DFT (PBEsol) predicts that PdAu2In3 (space group Cmmm) has a lattice constant a of 9.492 Å, a lattice parameter b of 14.54 Å and a cell parameter along the c axis of 3.659 Å.
PBE0@PBE predicts that the α-quartz germanium dioxide (0001) surface (thickness t = 7.7 Å) has an ionization potential of 10.02 eV.
DFT (PBEsol) predicts that a substitutional Ga impurity at the Ge site (site 3 of 6) in Ge6SiC (space group P3m1) (sublattice concentration 1/24) has an average DOS within approximately ±0.4 eV of the Fermi level of 0.131 states/eV per atom.
PBE0@PBE predicts that a sheet of MgCdCl4 (space group P2/c) (2 layers) has a computed bandgap of 6.33 eV.
DFT (r2SCAN) gives the Sc2AlN3 (100) surface (space group C2/m) (thickness t = 4.6 Å) (remark: doubtful: it includes the strain energy of another functional's geometry) an E_surf of 3.37 J m⁻².
HSE06@PBE predicts that the Ga3P2As (11-20) surface (space group P3m1) (thickness t = 7.9 Å) has a computed E_g^dir of 2.278 eV.
DFT (PBEsol) predicts that the (10-10) surface of ZrTiN2 (space group R-3m) (5.4 Å film) has an average distance from each atom to its closest neighbor of 1.986 Å, a slab thickness d between the centres of the outermost atoms of 4.217 Å and a shortest nearest-neighbor distance of 1.910 Å.
PET-OMat-S (machine-learned potential) gives Si2CGe (space group R3m) a formation energy from the elements of 0.36 eV atom⁻¹.
DFT (PBEsol) gives TaNbTe8 (space group P422) a lattice constant a of 6.476 Å and a cell parameter along the c axis of 6.772 Å.
DFT (PBEsol) gives the (010) surface of In3P2Sb (space group Imm2) (6.5 Å film) an E_surf of 0.69 J m⁻².
DFT (LDA) predicts that the MnP-type nickel germanide (001) surface (thickness t = 8.6 Å) (remark: doubtful: it includes the strain energy of another functional's geometry) has an E_surf of 1.94 J m⁻².
DFT (PBEsol) gives arsenopyrite-type RuSbTe a lattice constant a of 6.600 Å, a lattice parameter b of 6.514 Å, a cell parameter along the c axis of 6.662 Å, a volumetric mass density of 8.923 g/cm^3, an average distance from each atom to its closest neighbor of 2.603 Å and a β (conventional cell) of 114.4 °. Experimentally, it has a density of 8.87 g/cm³ (arsenopyrite type, 298 K, X-ray density).
DFT (LDA) gives the RbKRe4As4 (010) surface (space group C2/m) (thickness t = 5.9 Å) a work function of 4.09 eV.
LDA (VWN) predicts that the (111) surface of C (space group Fd-3m) (6.2 Å film, hydrogen-capped) has a computed E_g^dir of 2.990 eV. Experimentally, bulk C (diamond, Fd-3m) has a smallest direct gap of 7.3 eV (298 K).
DFT (PBE) gives the (11-20) surface of Sc3AlN4 (space group R-3m) (4.7 Å film) an electron affinity χ of 3.35 eV.
DFT (PBEsol) gives Sr4HfTiNb2O12 (space group I4/mmm) a volumetric mass density of 6.159 g/cm^3, an average distance from each atom to its closest neighbor of 2.149 Å, a lattice constant a of 5.663 Å, a cell parameter along the c axis of 16.05 Å, an average distance between Ti and its 6 nearest neighbours of 1.965 Å and an average distance between Hf and its 6 nearest neighbours of 2.046 Å.
PET-OMat-S (machine-learned potential) gives the Al2AsSb (11-20) surface (space group R3m) (thickness t = 8.4 Å) an E_surf of 0.55 J m⁻².
DFT (PBE) predicts that the TiAl2 (001) surface (space group I41/amd) (thickness t = 18.1 Å) has a work function of 3.99 eV.
WC predicts that a film with its surfaces parallel to the (110) planes of boron phosphide (BP) (thickness ≈ 10 Å, Sb substituted for the outermost P) has a work function of 4.05 eV.
DFT (LDA) predicts that SnGe (space group P63mc) has a volume of 27.6 Å3/atom.
DFT (PBEsol) gives the C54-titanium disilicide (001) surface (thickness t = 4.3 Å) a work function of 4.07 eV. As measured, TiSi2 (Fddd) has a work function of 3.95 eV.
revPBE gives a sheet of BiScSTe2 (space group R3m) (1 layer) a hole effective mass (harmonic mean over directions) of 0.415 m_0.
DFT (PBEsol) gives thallium (Tl) (space group Im-3m) (remark: doubtful) an average DOS within approximately ±0.2 eV of the Fermi level of 0.480 states/eV per atom.
r2SCAN+D3(BJ)-ATM gives P substituting for S (site 4 of 9) in Hf3Zr2S9Se (space group Cm) (1 in 18) (remark: doubtful: it includes the strain energy of another functional's geometry) a substitutional energy of 2.90 eV.
HSE06@PBE gives the Al2PAs (11-20) surface (space group R3m) (thickness t = 4.0 Å) a computed E_g^dir of 2.971 eV.
revPBE gives a neutral Ge vacancy in zinc-blende SiGe (space group F-43m) (54-atom cell) (remark: doubtful) a net spin magnetisation per cell of 0.250 μ_B and a largest on-site spin moment of 0.018 μ_B.
rSCAN gives a neutral N vacancy (site 3 of 6) in In2GaN3 (space group P3m1) (36-atom host supercell) (remark: doubtful) a computed largest spacing between adjacent energy levels near the Fermi level of 0.636 eV.
DFT (PBEsol) gives zinc metastannate (ZnSnO3) (space group C2/m) a shortest nearest-neighbor distance of 1.883 Å.
DFT (r2SCAN) predicts that the (11-20) surface plane of copper chromium disulfide (CuCrS2) (space group R3m) (thickness t = 5.2 Å) has a work function of 5.20 eV.
DFT (PBEsol) gives CsKAg4Cl4IBr (space group Pm) a lattice constant a of 7.438 Å, a lattice parameter b of 5.681 Å and a cell parameter along the c axis of 9.107 Å.
DFT (PBE) predicts that the In3PAsSb (100) surface (space group Imm2) (thickness t = 8.9 Å) has an E_surf of 0.40 J m⁻².
DFT (PBEsol) predicts that the MgHg2 (001) surface (space group C2/m) (thickness t = 6.8 Å) has an E_surf of 0.69 J m⁻².